Computed values

We ran r²SCAN+U on NpIn₂Cl₆ [P4₂/mnm, no. 136] and found that its 5s-projected electron count per In site in the occupied bands is 1.9, its occupied In 5s band centre relative to the VBM is -2.13 eV, its 5p-projected electron count per In site in the occupied bands is 0.7, its 6d-projected electron count per Np site in the occupied bands is 2.1, its 5f-projected electron count per Np site in the occupied bands is 3.8 and its occupied Np 5f band centre relative to the VBM is -1.95 eV. We ran DFT-r2SCAN on Mo₄W₃ [I4/mmm, no. 139] and found that its 5d-projected electron count per W site in the occupied bands is 4.8, its E_F-referenced center of mass of the occupied W 5d partial DOS is -3.16 eV, its 4d-projected electron count per Mo site in the occupied bands is 5.2 and its E_F-referenced center of mass of the occupied Mo 4d partial DOS is -3.04 eV. We ran DFT-r2SCAN on Sn₇Ga₄Ba₃ [C2/m, no. 12] and found that its 5p-projected electron count per Ba site in the occupied bands is 5.9, its E_F-referenced center of mass of the occupied Ba 5p partial DOS is -14.17 eV, its 4s-projected electron count per Ga site in the occupied bands is 1.4, its E_F-referenced center of mass of the occupied Ga 4s partial DOS is -6.17 eV, its 4p-projected electron count per Ga site in the occupied bands is 2.2 and its E_F-referenced center of mass of the occupied Ga 4p partial DOS is -3.45 eV. When TiTa2Mo [P4/mmm] is calculated with DFT-r2SCAN, the 3d-projected electron count per Ti site in the occupied bands is 2.9, the E_F-referenced center of mass of the occupied Ti 3d partial DOS is -1.19 eV, the 5d-projected electron count per Ta site in the occupied bands is 4.0, the E_F-referenced center of mass of the occupied Ta 5d partial DOS is -1.84 eV, the 4d-projected electron count per Mo site in the occupied bands is 5.4 and the E_F-referenced center of mass of the occupied Mo 4d partial DOS is -2.08 eV. We ran r²SCAN+U+rVV10 on caledonite Pb₅Cu₂(CO₃)(SO₄)₃(OH)₆ and found that its 6s-projected electron count per Pb site in the occupied bands is 1.9, its occupied Pb 6s band centre relative to the VBM is -5.23 eV, its 6p-projected electron count per Pb site in the occupied bands is 0.9, its occupied Pb 6p band centre relative to the VBM is -3.62 eV, its 3d-projected electron count per Cu site in the occupied bands is 9.2 and its occupied Cu 3d band centre relative to the VBM is -2.96 eV. We ran r²SCAN+rVV10 on Sn₃Ba₂Sb₆ [Pnma, no. 62] and found that its 5p-projected electron count per Ba site in the occupied bands is 6.0, its occupied Ba 5p band centre relative to the VBM is -13.93 eV, its 5s-projected electron count per Sn site in the occupied bands is 1.6, its occupied Sn 5s band centre relative to the VBM is -7.11 eV, its 5p-projected electron count per Sn site in the occupied bands is 2.4 and its occupied Sn 5p band centre relative to the VBM is -3.31 eV. When Rb₂S₃ [Cmc2₁, no. 36] is calculated with r²SCAN+rVV10, the 4p-projected electron count per Rb site in the occupied bands is 6.0, the occupied Rb 4p band centre relative to the VBM is -10.93 eV, the 3p-projected electron count per S site in the occupied bands is 4.6 and the occupied S 3p band centre relative to the VBM is -2.79 eV. We ran DFT-r2SCAN on ZnCu₂AsS₄ [I4̄2m, no. 121] and found that its 3d-projected electron count per Cu site in the occupied bands is 9.7, its E_F-referenced center of mass of the occupied Cu 3d partial DOS is -2.40 eV, its 3d-projected electron count per Zn site in the occupied bands is 10, its E_F-referenced center of mass of the occupied Zn 3d partial DOS is -7.54 eV, its 4s-projected electron count per As site in the occupied bands is 1.8 and its E_F-referenced center of mass of the occupied As 4s partial DOS is -11.59 eV. We ran DFT-r2SCAN on Ga₃Au₂La₃ [Cmcm, no. 63] and found that its 5d-projected electron count per La site in the occupied bands is 2.1, its E_F-referenced center of mass of the occupied La 5d partial DOS is -2.15 eV, its 4f-projected electron count per La site in the occupied bands is 0.2, its E_F-referenced center of mass of the occupied La 4f partial DOS is -1.52 eV, its 5d-projected electron count per Au site in the occupied bands is 9.5 and its E_F-referenced center of mass of the occupied Au 5d partial DOS is -4.91 eV. We ran DFT-r2SCAN on Na8ZrSi6O18 [R-3m] and found that its 4d-projected electron count per Zr site in the occupied bands is 1.7, its occupied Zr 4d band centre relative to the VBM is -3.36 eV, its 3p-projected electron count per Si site in the occupied bands is 0.9, its occupied Si 3p band centre relative to the VBM is -4.07 eV, its 2p-projected electron count per O site in the occupied bands is 5.2 and its occupied O 2p band centre relative to the VBM is -2.21 eV. We ran r²SCAN+U on UIn₂HgI₆ [P1, no. 1] and found that its 5d-projected electron count per Hg site in the occupied bands is 10, its occupied Hg 5d band centre relative to the VBM is -5.07 eV, its 5s-projected electron count per In site in the occupied bands is 1.9, its occupied In 5s band centre relative to the VBM is -2.89 eV, its 5p-projected electron count per In site in the occupied bands is 1.0 and its 6d-projected electron count per U site in the occupied bands is 2.4. When WTi₃B₄ [Pm, no. 6] is calculated with DFT-r2SCAN, the 3d-projected electron count per Ti site in the occupied bands is 2.9, the E_F-referenced center of mass of the occupied Ti 3d partial DOS is -2.03 eV, the 5d-projected electron count per W site in the occupied bands is 4.9, the E_F-referenced center of mass of the occupied W 5d partial DOS is -3.04 eV, the 2p-projected electron count per B site in the occupied bands is 2.6 and the E_F-referenced center of mass of the occupied B 2p partial DOS is -3.94 eV.